Simulation summary

| Formula | Symmetry | Method | Result |
|---|---|---|---|
| FeBi2 | I4/mcm | r²SCAN | elastic constant (C11) 91.4 GPa; elastic constant (C12) 48.2 GPa; elastic constant (C13) 53.4 GPa; elastic constant (C33) 113 GPa; elastic constant (C44) 15.3 GPa; elastic constant (C66) 19.8 GPa |
| TiTaWRu | P4mm | r²SCAN | elastic constant (C11) 375 GPa; elastic constant (C12) 193 GPa; elastic constant (C13) 154 GPa; elastic constant (C33) 399 GPa; elastic constant (C44) 91.8 GPa; elastic constant (C66) 88.3 GPa |
| Zr2CrPd9 | P4/mmm | r²SCAN | elastic constant (C11) 255 GPa; elastic constant (C12) 135 GPa; elastic constant (C13) 135 GPa; elastic constant (C33) 248 GPa; elastic constant (C44) 98.6 GPa; elastic constant (C66) 98.5 GPa |
| Ba3MgIn | Cmcm | r²SCAN | elastic constant (C11) 36.9 GPa; elastic constant (C12) 9.4 GPa; elastic constant (C13) 1.9 GPa; elastic constant (C22) 20.5 GPa; elastic constant (C23) 9.3 GPa; elastic constant (C33) 35.0 GPa |
| ScMnGe2 | Pbam | r²SCAN | elastic constant (C11) 168 GPa; elastic constant (C12) 17.9 GPa; elastic constant (C13) 57.2 GPa; elastic constant (C22) 143 GPa; elastic constant (C23) 53.6 GPa; elastic constant (C33) 222 GPa |
| TcC4H6S4 | C2/m | r²SCAN+rVV10 | elastic constant (C44) 3.7 GPa; elastic constant (C55) 14.8 GPa; elastic constant (C66) 2.6 GPa; elastic constant (C15) 0.8 GPa; elastic constant (C25) 0.8 GPa; elastic constant (C35) -2.3 GPa |
| Ca2BN2 | I4/mmm | r²SCAN | elastic constant (C11) 90.4 GPa; elastic constant (C12) 88.5 GPa; elastic constant (C13) 34.4 GPa; elastic constant (C33) 85.9 GPa; elastic constant (C44) 12.6 GPa; elastic constant (C66) 55.7 GPa |
| BaCuMg2S4 | Cmcm | r²SCAN | elastic constant (C11) 114 GPa; elastic constant (C12) 55.3 GPa; elastic constant (C13) 33.7 GPa; elastic constant (C22) 101 GPa; elastic constant (C23) 51.8 GPa; elastic constant (C33) 85.1 GPa |
| SrAu2Se2 | I41/amd | r²SCAN+rVV10 | elastic constant (C11) 66.4 GPa; elastic constant (C12) 11.0 GPa; elastic constant (C13) 29.2 GPa; elastic constant (C33) 104 GPa; elastic constant (C44) 2.8 GPa; elastic constant (C66) 6.8 GPa |
| SrAlSiN3 | P21 | r²SCAN | elastic constant (C46) 16.9 GPa |
| Sr2Zn3 | Immm | r²SCAN | elastic constant (C11) 84.0 GPa; elastic constant (C12) 30.9 GPa; elastic constant (C13) 9.8 GPa; elastic constant (C22) 34.8 GPa; elastic constant (C23) 20.1 GPa; elastic constant (C33) 64.2 GPa |
| α-triniobium octabromide | - | r²SCAN+rVV10 | elastic constant (C11) 105 GPa; elastic constant (C12) 28.2 GPa; elastic constant (C13) 9.9 GPa; elastic constant (C33) 33.9 GPa; elastic constant (C44) 7.6 GPa; elastic constant (C14) -1.6 GPa |
| BiRuO4 | C2/c | r²SCAN | elastic constant (C46) -21.1 GPa |
| Y5Mn2C7 | Cmmm | r²SCAN | elastic constant (C11) 254 GPa; elastic constant (C12) 31.9 GPa; elastic constant (C13) 16.3 GPa; elastic constant (C22) 246 GPa; elastic constant (C23) 67.2 GPa; elastic constant (C33) 237 GPa |
| YMnRu | Imma | r²SCAN | elastic constant (C44) 51.2 GPa; elastic constant (C55) 47.3 GPa; elastic constant (C66) 28.3 GPa |
| Ga2GeTe | I-42d | r²SCAN+rVV10 | elastic constant (C11) 86.4 GPa; elastic constant (C12) 40.5 GPa; elastic constant (C13) 39.3 GPa; elastic constant (C33) 88.9 GPa; elastic constant (C44) 42.8 GPa; elastic constant (C66) 42.9 GPa |